Calculated properties

| Compound | System | Functional | Result |
|---|---|---|---|
| fourth transition state in the aqueous cleavage of the Si-Si bond of Si(SiH3)2F-SiH3 (a cluster model of silicon) by NH2O⁻ | 3 further explicit waters, etchant at 1 mol/L, associative path; at this point: H transfer | B3LYP-D4/C-PCM | r(Si–Si_leaving) 4.081 Å; imaginary-mode frequency νi (magnitude) 1090 cm⁻¹ |
| TS1 for aqueous HO₂⁻ oxidation of the Si-Si bond in the silicon cluster SiF₃-SiH₂OH | 3 further explicit waters, etchant at 1 mol/L, multistep oxidation; at this point: Si-O forms and 3 H transfers | B3LYP-D4/C-PCM | r(Si–Si_leaving) 2.355 Å; imaginary-mode frequency νi (magnitude) 197 cm⁻¹; incipient Si–O bond length 1.868 Å; entering group–reaction centre–leaving group angle 93 ° |
| third transition state in the aqueous cleavage of the Si-Si bond of SiH(OH)-SiH2 in the ring SiH(OH)(SiH2)5 (a cluster model of amorphous silicon) by HF | 3 further explicit waters, etchant at 1 mol/L, associative path; at this point: 2 H transfers | B3LYP-D4/C-PCM | r(Si–Si_leaving) 4.158 Å; imaginary-mode frequency νi (magnitude) 878 cm⁻¹ |
| the transition state in the aqueous oxidation of the Si-Si bond of Si(SiH3)(OH)2-SiH3 (a cluster model of silicon) by HOCl | 3 further explicit waters, etchant at 1 mol/L, one-step oxidation; at this point: 2 Si-O bonds form, Si-Si breaks, O-Cl breaks and 2 H transfers | B3LYP-D4/C-PCM | r(Si–Si_leaving) 2.378 Å; imaginary-mode frequency νi (magnitude) 334 cm⁻¹; incipient Si–O bond length 1.971 Å; entering group–reaction centre–leaving group angle 82 ° |
| fourth transition state in the aqueous cleavage of the Si-Si bond of Si(OH)F-Si on an edge of a ten-atom cage cut from silicon and capped with H, as on a (100) face (a cluster model of silicon) by acid hydrolysis with H3O⁺ | 3 further explicit waters, etchant at 1 mol/L, associative path; at this point: 2 H transfers | B3LYP-D4/C-PCM | r(Si–Si_leaving) 4.020 Å; imaginary-mode frequency νi (magnitude) 444 cm⁻¹ |
| intermediate in the aqueous cleavage of the Si-Si bond of SiHF-Si on an edge of a ten-atom cage cut from silicon and capped with H, as on a (100) face (a cluster model of silicon) by HF with H3O⁺ | 3 further explicit waters, etchant at 1 mol/L, its parts already together, associative path; at this point: adduct | B3LYP-D4/C-PCM | r(Si–Si_leaving) 2.355 Å |
| first transition state in the aqueous cleavage of the Si-Si bond of SiH(SiH3)(OH)-SiH3 (a cluster model of silicon) by water (helped by NH3) | 3 further explicit waters, etchant at 1 mol/L, associative path; at this point: Si-O forms and H transfer | B3LYP-D4/C-PCM | r(Si–Si_leaving) 2.343 Å; imaginary-mode frequency νi (magnitude) 905 cm⁻¹; incipient Si–O bond length 2.356 Å; entering group–reaction centre–leaving group angle 80 ° |
| oxidative addition of Si₂H₆ to Rh(hfac)(CO)₂ in the gas phase, giving Rh(SiH₃)₂(hfac)(CO)₂ | hfac: hexafluoroacetylacetonate | ωB97X-D3(BJ) | d(Si–Si) of the cleaved bond in the product 3.12 Å; Mayer bond order between the formerly bonded Si atoms in the product 0.07; product Rh-Si bond length (bond formed by the reaction) 2.34 Å; Rh–Si Mayer bond order in the product (new bond) 0.91; Rh Hirshfeld charge (product) 0.25 e |
| the third intermediate in the aqueous cleavage of the Si-Si bond of SiH2(NH2)-SiH3 (a cluster model of silicon-rich nitride) by F⁻ | 3 further explicit waters, etchant at 1 mol/L, associative path; at this point: adduct | B3LYP-D4/C-PCM | r(Si–Si_leaving) 2.451 Å |
| second transition state for aqueous OH⁻ cleaving the Si-Si bond of the Si model cluster Si(SiH₃)₂(OH)-SiH₃ | no further explicit waters, etchant at 1 mol/L, associative path; at this point: Si-Si breaks | B3LYP-D4/C-PCM | r(Si–Si_leaving) 2.721 Å; imaginary-mode frequency νi (magnitude) 103 cm⁻¹ |
| third transition state in the aqueous cleavage of the Si-Si bond of Si(OH)3-Si(SiH3)2GeH3 (a cluster model of SiGe) by water | 3 further explicit waters, in pure water, associative path; at this point: H transfer | B3LYP-D4/C-PCM | r(Si–Si_leaving) 4.046 Å; imaginary-mode frequency νi (magnitude) 1578 cm⁻¹ |
| the second transition state in the aqueous oxidation of the Si-Si bond of SiH(OH)-Si on an edge of a ten-atom cage cut from silicon and capped with H, as on a (100) face (a cluster model of silicon) by H2O2 with HCl | 3 further explicit waters, etchant at 1 mol/L, its parts already together, multistep oxidation; at this point: Si-O forms, Si-Si breaks, O-O breaks and 2 H transfers | B3LYP-D4/C-PCM | r(Si–Si_leaving) 2.414 Å; imaginary-mode frequency νi (magnitude) 74 cm⁻¹ |
| second transition structure in the aqueous cleavage of the silicon-silicon bond of SiH(SiH₃)₂-SiH₃ (a cluster model of silicon) by water | 6 further explicit waters, in pure water, associative path; at this point: Si-Si breaks and H transfer | B3LYP-D4/C-PCM | r(Si–Si_leaving) 3.130 Å; imaginary-mode frequency νi (magnitude) 73 cm⁻¹ |
| second transition state in the aqueous oxidation of the Si-Si bond of SiH2(OH)-SiH3 (a cluster model of silicon) by H2O2 with HCl | 3 further explicit waters, etchant at 1 mol/L, its parts already together, multistep oxidation; at this point: H transfer | B3LYP-D4/C-PCM | r(Si–Si_leaving) 2.359 Å; imaginary-mode frequency νi (magnitude) 416 cm⁻¹ |
| first transition state in the aqueous oxidation of the Si-Si bond of Si(OH)3-Si(GeH3)3 (a cluster model of SiGe) by H2O2 | 3 further explicit waters, etchant at 1 mol/L, multistep oxidation; at this point: Si-O forms and H transfer | B3LYP-D4/C-PCM | r(Si–Si_leaving) 2.359 Å; imaginary-mode frequency νi (magnitude) 526 cm⁻¹; incipient Si–O bond length 2.009 Å; entering group–reaction centre–leaving group angle 84 ° |
| first intermediate in the aqueous cleavage of the Si-Si bond of SiH3-SiH3 (a cluster model of silicon) by water | 4 further explicit waters, in pure water, associative path; at this point: adduct | B3LYP-D4/C-PCM | r(Si–Si_leaving) 2.353 Å; d(Si–O) of the new bond 1.939 Å; angle subtended at the central atom by the added group and the leaving group 92 ° |
| first intermediate in the aqueous cleavage of the Si-Si bond of Si(SiH3)2(OH)-SiH3 (a cluster model of silicon) by NH3 | 3 further explicit waters, etchant at 1 mol/L, associative path; at this point: adduct | B3LYP-D4/C-PCM | r(Si–Si_leaving) 2.445 Å; d(Si–N) of the new bond 2.238 Å; angle subtended at the central atom by the added group and the leaving group 177 ° |
| gas-phase oxidative addition of Si₂H₆ to Ru(CH₂CHCH₂)₂ to form Ru(CH₂CHCH₂)₂(SiH₃)₂ | - | ωB97X-D3(BJ) | d(Si–Si) of the cleaved bond in the product 2.99 Å; Mayer bond order between the formerly bonded Si atoms in the product 0.11; length of the shorter newly formed Ru–Si bond in the product 2.31 Å; ruthenium–silicon Mayer bond order, shorter new bond in the product 0.98; length of the longer newly formed Ru–Si bond in the product 2.35 Å; Mayer bond order, Ru–Si (longer new bond, product) 0.82 |
| second transition state in the aqueous oxidation of the Si-Si bond of SiH-Si at a corner of a ten-atom cage cut from silicon and capped with H, as on a (111) face (a cluster model of silicon) by ClO⁻ | 3 further explicit waters, etchant at 1 mol/L, multistep oxidation; at this point: Si-O forms, Si-Si breaks and O-Cl breaks | B3LYP-D4/C-PCM | r(Si–Si_leaving) 2.437 Å; imaginary-mode frequency νi (magnitude) 334 cm⁻¹; incipient Si–O bond length 2.632 Å; entering group–reaction centre–leaving group angle 42 ° |
| intermediate in the aqueous cleavage of the Si-Si bond of SiF3-SiH2F (a cluster model of silicon) by water | 3 further explicit waters, in pure water, associative path; at this point: adduct | B3LYP-D4/C-PCM | r(Si–Si_leaving) 2.343 Å; d(Si–O) of the new bond 1.687 Å; angle subtended at the central atom by the added group and the leaving group 121 ° |
| second transition state in the aqueous cleavage of the Si-Si bond of Si(SiH3)3-SiH3 (a cluster model of silicon) by water (helped by NH3) | 3 further explicit waters, etchant at 1 mol/L, associative path; at this point: Si-Si breaks | B3LYP-D4/C-PCM | r(Si–Si_leaving) 2.929 Å; imaginary-mode frequency νi (magnitude) 70 cm⁻¹ |
| second transition state in the aqueous cleavage of the Si-Si bond of SiH(NH2)2-SiH3 (a cluster model of silicon-rich nitride) by HF | 3 further explicit waters, etchant at 1 mol/L, associative path; at this point: 2 H transfers | B3LYP-D4/C-PCM | r(Si–Si_leaving) 2.352 Å; imaginary-mode frequency νi (magnitude) 911 cm⁻¹ |
| first intermediate in the aqueous cleavage of the Si-Si bond of SiF3-SiF3 (a cluster model of silicon) by HF | 3 further explicit waters, etchant at 1 mol/L, associative path; at this point: adduct | B3LYP-D4/C-PCM | r(Si–Si_leaving) 2.332 Å |
| the first transition state in the aqueous cleavage of the Si-Si bond of Si(OH)3-SiH2SiH3 (a cluster model of silicon) by OH⁻ | 3 further explicit waters, etchant at 1 mol/L, associative path; at this point: Si-O forms | B3LYP-D4/C-PCM | r(Si–Si_leaving) 2.332 Å; imaginary-mode frequency νi (magnitude) 139 cm⁻¹; incipient Si–O bond length 2.444 Å; entering group–reaction centre–leaving group angle 78 ° |